According to r²SCAN+rVV10, rhombohedral V3N2 (R-3c) has a mass density of 6.22 g/cm^3, an energy above the lowest-energy combination of other phases of 50 meV/atom, an E_coh of 6.09 eV/atom and an electronic density of states at the Fermi level N(EF) of 0.69 per eV per atom.
At the DFT (r2SCAN) level, orthorhombic Zr9Te8 (Imm2) shows a largest local moment of 0.55 Bohr magnetons, a magnetization of 0.00 T, a magnitude of the spin polarization at the Fermi level of 0.00 % and an energy of the lowest non-ferromagnetic order relative to the ferromagnetic state of -40 meV per magnetic atom.
At the r²SCAN+rVV10 level, Ag (111)/TiO2 (101) (anatase type) shows an interfacial separation of 2.26 Å.
According to r²SCAN+rVV10, HgF2 (111) [Fm-3m] with a Co (0001) [P6_3/mmc] overlayer (remark: this method failed a lab check: work of separation) has an ideal work of separation of 2.36 J m⁻².
At the DFT (r2SCAN) level, orthorhombic Ca2HfGeO6 (Cmc2_1) shows a mass density of 5.56 g/cm^3, an energy above the lowest-energy combination of other phases of 33 meV/atom and an E_coh of 6.21 eV/atom.
At the r²SCAN+rVV10 with HSE06 band edges level, the MgBr2 (0001) [P-3m1]/ZrS2 (0001) [P-3m1] interface shows a valence band lineup (MgBr2 measured from ZrS2) of -0.965 eV and a conduction band lineup (MgBr2 measured from ZrS2) of 2.82 eV.
At the r²SCAN+rVV10 with HSE06 band edges level, the RbO (011) [Immm]/Bi2Te2S (0001) [R-3m] interface shows a valence band lineup (RbO measured from Bi2Te2S) of 0.347 eV and a conduction band lineup (RbO measured from Bi2Te2S) of 3.61 eV.
According to HSE06 + SOC, the interface of Ga0.375In0.625As with AlSb0.4375As0.5625 on InP(001) has a conduction band lineup (AlSb0.4375As0.5625 measured from Ga0.375In0.625As) of 0.910 eV, a valence band lineup (Ga0.375In0.625As measured from AlSb0.4375As0.5625) of 0.106 eV, a computed band gap Eg of Ga0.375In0.625As of 0.536 eV and a computed band gap Eg of AlSb0.4375As0.5625 of 1.55 eV.
According to DFT (r2SCAN), Sc6In2O (P-3m1) has a largest local moment of 0.27 Bohr magnetons, a magnetization of 0.23 T, a magnitude of the spin polarization at the Fermi level of 53 % and an energy of the lowest non-ferromagnetic order relative to the ferromagnetic state of 15 meV per magnetic atom.
At the r²SCAN+rVV10 with HSE06 band edges level, Ta2AlC (0001) [P6_3/mmc] on a Li3Sb (111) [Fm-3m] substrate (remark: this method failed a lab check: a barrier's change between two metals on one substrate) shows an n-type SBH of 0.0371 eV and a p-type SBH of 0.991 eV.
According to r²SCAN+rVV10 with HSE06 band edges, the Ag2O (100) [Pn-3m]/BaZrN2 (001) [P4/nmm] interface has a valence band lineup (Ag2O measured from BaZrN2) of -0.752 eV and a conduction band lineup (Ag2O measured from BaZrN2) of -1.70 eV.
According to a dielectric-dependent hybrid + SOC, the interface of LaScO3 with SrTiO3 on NdScO3(001) (remark: this method failed a lab check: barrier for electrons) has a conduction band lineup (SrTiO3 measured from LaScO3) of -2.52 eV.